DFT results

(10-10)-oriented hexagonal RbMo3Se3 surface (P63/m, hexagonal), 8.0 Å film by HISS+SOC -> theoretical band gap 0.00 eV